First-principles data

Within r²SCAN+U, the hexagonal CoCaOS (10-11) surface in P63mc (remark: may be polar) is found to have a surface energy of 1.08 J/m2.
the orthorhombic Tl2Ba5I2 (100) surface in Cmce was studied in r²SCAN+rVV10, where its surface energy equals 0.24 J/m2.
Within r2SCAN, the (110) surface of Sr2PdAl2 in C2/c is found to have a surface energy of 0.65 J/m2.
the hexagonal Mo3InTe3 (23-50) surface in P63/m was studied in r2SCAN (remark: perhaps lowered by a distortion), where its surface energy equals 0.13 J/m2.
Within r2SCAN, the tetragonal Ga3RhYGe (118) surface in I4mm is found to have a surface energy of 1.11 J/m2.
the orthorhombic Pt2LuSi (101) surface in Pnma was studied in PBEsol, where its surface energy equals 1.66 J/m2.
the tetragonal MoGa16Te7Se32 (100) surface in I4/m was studied in r2SCAN, where its surface energy equals 0.26 J/m2.
the hexagonal Ti3ZnN2 (10-10) surface in P63/mmc was studied in r2SCAN, where its surface energy equals 1.71 J/m2.